intergranular diffusion of Sb along the Σ5 (310)[001] symmetrical tilt boundary in fcc Rh
functional: GGA-PBEsol
remark: the same calculation in r2SCAN missed its lab check
energy of substitutional Sb relative to the lowest-energy Sb configuration there: 0.00 eV
relative energy of the substitutional Sb–vacancy pair on Rh sites, referenced to the most stable Sb state there: 0.84 eV
relative stability of the Sb interstitial/interstitialcy (energy above the lowest-energy Sb state there): 1.17 eV

ordered Hf0.5Zr0.5O2 (space group Pc), H–W complex (H_i–W_Hf), net spin 1 μB at charge -2 and 0 μB at charge -3, in a metastable form at charge -3
functional: HSE
ΔQ (-2/-3): 2.47 amu^½ Å
largest shift in atomic position between the relaxed -2 and -3 charge states: 0.14 Å